We ran PBEsol on C incorporated on the O sublattice (CO) (next to 4 Gd) in pyrochlore Gd2O7Sn2 (1 in 28) and found that its M_tot per cell is 58 Bohr magnetons and its maximum local spin moment is 6.880 Bohr magnetons.

We ran HSE06 on the (100) surface of CaPdBi (Pnma) (11.1 Å film) (remark: doubtful: the cells may differ in a second way, such as a distortion that only some of them made, so their differences needn't come from the stated change) and found that its DOS within ~0.2 eV of E_F is 0.360 states/eV per atom.

We ran HSE06 on a (1 1 0) slab of Ge3Se4 (No. 12) (3.6 Å film) (remark: doubtful: it includes the strain energy of another functional's geometry) and found that its surface energy per unit area is 0.22 J/m².

We ran LDA on RbCdSbCl6 (P312) (remark: doubtful: it relaxed to a cell whose proportions differ from the given one's by over 8%) and found that its atomic volume is 28.0 Å^3/atom.

We ran TM on CsLiCd3O4 (Cm) and found that its reciprocal of the direction-averaged inverse hole effective mass is 0.861 m_0.

When a neutral Sc vacancy (VSc) in SScSe (No. 12) (36-atom cell, from the pure elements) is calculated with PET-OMat-S+D3(BJ) (machine-learned potential), the formation energy E_f is 6.07 eV.

We ran HSE06 on In6La5Y (No. 71) and found that its theoretical energy band gap is 0.00 eV.

When InNZr2 (No. 63) is calculated with r²SCAN+SOC, the DOS within ~0.2 eV of E_F is 0.536 states/eV per atom.

When a sheet of CoO2 (R-3m) (4 layers) is calculated with r²SCAN+D3(BJ), the cleavage energy E_cl is 0.37 J/m².

When a (0 1 0) slab of AgBi2FS3 (No. 11) (9.8 Å film) is calculated with PBEsol, the surface energy per unit area is 0.41 J/m².

When the (0001) surface of Ca3InN3 (P63/m) (7.5 Å film) is calculated with r²SCAN+SOC, the ionization potential (IP) is 4.08 eV.

We ran PBEsol on the (100) surface of LaBiO3 (Pnma) (6.5 Å film) and found that its ionization potential (IP) is 5.42 eV.

We ran r²SCAN on the (100) surface of V2PtSi2 (P4/mbm) (12.4 Å film) (remark: doubtful) and found that its surface energy per unit area is 1.95 J/m².

When Ag incorporated on the Ta sublattice (AgTa) (11-fold site) in Si3Ta5 (No. 69) (1 in 20) is calculated with r²SCAN, the substitution energy E_sub is 2.85 eV.

When a (1 0 0) slab of FeHgO (No. 12) (4.3 Å film) is calculated with HSE06 (remark: doubtful), the CBM depth below vacuum is 4.29 eV.

When CdTe (Pbca) is calculated with HISS+SOC, the theoretical energy band gap is 1.67 eV. In the lab, CdTe (cubic, F-43m) shows a band gap of 1.44 eV (direct).

When Ca3Bi2Sb (P63/mcm) is calculated with MACE-MPA-0 (machine-learned potential) (remark: without LO-TO splitting), the highest-frequency Γ mode without LO–TO splitting is 177 1/cm.

We ran PBEsol on AuSbSn (No. 156) and found that its DOS within ~0.4 eV of E_F is 0.519 states/eV per atom.

We ran PBEsol on ordered Mg0.2Cd0.8O (No. 82) and found that its atomic volume is 15.3 Å^3/atom.

When a (0001) slab of Fe6Ge4Zr (No. 166) (6.6 Å film) is calculated with PBEsol (remark: not the ground state), the surface energy per unit area is 1.75 J/m².

When HfTiGe (I4/mmm) is calculated with r²SCAN, the DOS within ~0.2 eV of E_F is 0.841 states/eV per atom.

When a (1 0 0) slab of Al5Mn2Sc (No. 139) (3.9 Å film) is calculated with PBEsol, the theoretical energy band gap is 0.00 eV.

We ran HSE06 on As2Ba3P (No. 189) and found that its theoretical max. energy gap near E_F is 0.975 eV and its theoretical ε(lowest unoccupied) − ε(highest occupied) is 0.975 eV.

When a two-dimensional (2D) nanosheet of H6Na2O6Pt (No. 147) (1 layer) is calculated with rVV10, the ionization potential (IP) is 5.11 eV.